formula, symmetry, system, functional, result
RbTi2CP, P4mm, -, PET-MAD-S 1.6 (machine-learned potential), bulk modulus K 48 GPa
rhombohedral Mg₂O₅Zn₃, "R3m, No. 160", (0001)-plane biaxial strain: -2.4%, rigid-ion Morse (force field), strain energy per atom 10.47 meV/atom; average in-plane stress (tensile positive) -6.045 GPa